| compound | symmetry | case | method | remark | result |
|---|---|---|---|---|---|
| ordered Ge0.25Si0.75O2 | P3 | -1.5% (0001) biaxial strain | r²SCAN | - | average volume per atom 16 Å³ per atom |
| Bi2Li3Sn2 | C2/m | - | PET-MAD-S 1.6 (machine-learned potential) | - | formation energy -0.2 eV/atom |
| InP2Tl | R3m | -2% (11-20) biaxial strain | GGA-PBE | - | strain energy 7.399 meV per atom; mean in-plane stress (negative in compression) -2.199 GPa |
| NbS8Ta2V | Pmmm | - | GGA-PBEsol | - | DOS near E_F (about ±0.4 eV) 0.558 states/eV per atom; spin polarisation in the vicinity of the Fermi level 14.33 %; highest spin magnetic moment among all atomic sites 0.806 μ_B |
| Ba2O6SnTi | Amm2 | - | GGA-PBE | - | m_e* 0.43 mₑ |
| hafnium germanate | P4/mmm | - | MACE-MPA-0 (machine-learned potential) | - | formation energy -2.4 eV/atom |
| InAl2N3 | Cc | +1.5% biaxial strain in the (010) plane, other dimensions held | GGA-PBEsol | - | calculated E_g^dir 1.891 eV |
| ClInNaP | P2/m | at 3 GPa | r²SCAN+D3(BJ) | doubtful | DOS near E_F (about ±0.4 eV) 0.176 states/eV per atom |
| CaHgP | P-62m | - | GGA-PBEsol | - | calculated band gap 0.0 eV |
| BaNbO6PbZr | Pmmm | - | MACE-MPA-0 (machine-learned potential) | without LO-TO splitting | highest-frequency Γ mode without LO–TO splitting 604 1/cm |
| α-mercurous molybdate | - | uniaxially strained by +2.4% along [001], zero transverse strain | rev-vdW-DF2 | - | m_e* 0.55 mₑ |
| AlGa2InSb4 | Pmm2 | - | GGA-PBEsol | - | average volume per atom 30 Å³ per atom |